Simulation summary

low quartz (SiO2), vanadium substitutional on silicon, spin state with total moment 0 μB for defect charge +1 and 1 μB for defect charge 0 by r2SCAN + one-dimensional multiphonon theory with HSE06 coupling (remark: other routes probably dominate; such values missed their lab check badly, and real capture can be far faster) => direct multiphonon capture cross-section at 300 K (hole capture at charge 0) 1.3e-24 cm²
vapor-phase elimination of atomic F from CFBr3 to give CBr3 by CCSD(T)//ωB97X-D3(BJ) (remark: not checked against measurements) => bond dissociation energy at 0 K 4.40 eV
bare, unpassivated amorphous InGaZnO4, surface In atom (bonded to 4 O, and to I of the adsorbate; 1.1 Å below the adsorbate-free surface's top heavy atom) beside intact adsorbed SiH2I2, adsorbate coverage of 0.86 per nm² by PBEsol ΔSCF on r2SCAN+rVV10 geometries (remark: its lab check passed, but had no case like this; one small patch, and a learned potential made the glass; at best metastable, as a reacted form is lower) => core-level In 3d5/2 binding-energy shift (relative to the substrate's own line) -0.30 eV
an isolated pair of neutral Li and Na atoms, lowest electronic state found, relative to the separate atoms by scalar-relativistic ωB97M-V (remark: not checked against measurements) => interaction energy (0.6 Å apart) 78.33 eV, interaction energy (0.7 Å apart) 47.23 eV, interaction energy (0.8 Å apart) 28.90 eV, interaction energy (0.9 Å apart) 18.12 eV, interaction energy (1 Å apart) 11.73 eV, interaction energy (1.1 Å apart) 7.884 eV
AlMe2Cl adsorbed on GaAs(110), with one OH on each top Ga and one H on each top As, coverage 0.74 per nm², reacted: AlC2H8OCl (with H2O from the surface, on Ga) by rev-vdW-DF2//r2SCAN+rVV10 (remark: not checked against measurements; counts from the monomer, though the vapour can be largely dimers; the surface is metastable, as it has a lower form; other products may be lower) => reactive adsorption energy from the gas (negative if exothermic) -2.03 eV
H-covered Si(110) surface, apart from the reacting sites, reaction SiH4(g) → SiH3* + H* (dissociative adsorption; SiH3 goes to the Ge atom and H to the Si atom) at two bonded surface atoms (bare Si and bare Ge), 1.25 nm² simulation cell by r2SCAN+rVV10 => zero-point correction to the activation barrier (from the adsorbed state) -0.01 eV, zero-point correction to the transition-state energy (relative to the separated reactants) 0.04 eV, zero-point correction to the adsorption energy before reaction 0.04 eV, zero-point correction to the reaction energy (from the separated reactants to the product) 0.07 eV
gas-phase dissociation ZnH(NEtMe) → Zn(NEtMe) + H by PBE0-D3(BJ)//ωB97X-D3(BJ) (remark: not checked against measurements) => bond dissociation energy at 0 K 3.36 eV
gas-phase dissociation AlH3(NHMe2)⁺ → AlH2(NHMe2) + H⁺ by ωB97M-V//ωB97X-D3(BJ) (remark: not checked against measurements) => dissociation energy at 0 K 8.61 eV